Simulation summary

| Crystal | Space group | Case | Functional | Result | measured |
|---|---|---|---|---|---|
| Ni2PdPtGe4 | Pm, monoclinic | - | DFT (PBEsol) | density of states within about 0.2 eV of the Fermi level 0.281 states/eV per atom | - |
| ZrSiGeC | R3m, rhombohedral | - | DFT (PBE) | density 4.487 g/cm³; mean distance to the nearest neighbour 2.102 Å; lattice constant a 3.731 Å; lattice constant c 18.78 Å; mean distance from the Zr site to its 3 nearest neighbours 2.212 Å | - |
| zinc-blende SiGe | F-43m | - | Tersoff (force field) | shear modulus (Hill average) 56.96 GPa; Young's modulus (Hill average) 140.1 GPa; energy relative to the P3m1 structure -0.28 meV/atom | - |
| IrTaS4 | Pmn21, orthorhombic | (001) biaxial strain, ε = -0.8% | PBE+D3(BJ) | volume 18.4 Å³ per atom | - |
| TiSi2O6 | C222, orthorhombic | uniaxial strain ε = -2% along [100] | DFT (PBEsol) | lattice constant a 5.051 Å; lattice constant b 9.458 Å; lattice constant c 5.883 Å; density 2.364 g/cm³; mean distance to the nearest neighbour 1.640 Å; shortest distance from Si to its first shell of neighbours 1.614 Å | - |
| Rb2PdF6 | Fm-3m | -2% biaxial strain in the (001) plane | DFT (PBEsol) | lowest optical phonon at the zone centre (negative if imaginary) 56.73 cm⁻¹; mean electronic relative permittivity 2.377; long-wavelength refractive index (mean over directions) 1.542; birefringence (extraordinary less ordinary index) 0.000 | - |
| GeSi2N4 | P21/m, monoclinic | (010) biaxial strain, ε = +0.5% | GFN1-xTB (tight binding) | calculated band gap 3.56 eV | - |
| Y3BePS4 | P-43m, cubic | (001) biaxial strain, ε = -4.5% | PET-MAD-S 1.6 (machine-learned potential) | energy relative to the unstrained cell 26.47 meV/atom; mean in-plane stress, positive in tension -4.257 GPa | - |
| CeAsP | P4/nmm, tetragonal | - | DFT (PBE) | formation energy -1.02 eV per atom | - |
| WSe2 | P63/mmc | on the lattice of WS2 | HSE06@PBE | calculated smallest direct gap 2.058 eV | unstrained WSe2 (2H, P63/mmc): smallest direct gap 1.71 eV (77 K, A exciton transition energy, exciton binding not added) |
| Ge5Si | P2/m, monoclinic | - | HSE06 hybrid DFT | calculated smallest direct gap 1.143 eV | - |
| Sn5CaBa4O15 | P4/mmm, tetragonal | - | rigid-ion Morse (force field) | elastic constant C44 90.31 GPa; Poisson's ratio (Hill average) 0.255; longitudinal speed of sound in a polycrystal 6.349 km/s; transverse speed of sound in a polycrystal 3.642 km/s; elastic Debye temperature 501.9 K | - |
| beta-stannous sulfide | - | - | DFT-LDA | calculated smallest direct gap 0.625 eV | SnS (α, orthorhombic): smallest direct gap 1.3 eV |
| CaBaF2Cl2 | P4mm, tetragonal | uniaxial strain ε = -0.8% along [001] | DFT-LDA | static dielectric constant 10.9 | - |
| PbZr2O3 | P-6m2, hexagonal | - | DFT (PBE) | density of states within about 0.2 eV of the Fermi level 0.554 states/eV per atom | - |
| Mg2SSe | R-3m, rhombohedral | - | SevenNet-0 (machine-learned potential) | bulk modulus 69 GPa | - |